{"compound": "MgSnO2", "space_group": "Imma", "method": "PBE+D3(BJ)", "remark": "doubtful", "mean electron effective mass [electron masses]": 0.40}
{"compound": "ordered Ta₀.₇₅Nb₀.₂₅NO", "space_group": "Cm, no. 8", "system": "ε_biax = -2% in the (100) plane", "method": "HSE06@PBE", "computed band gap [eV]": 3.50}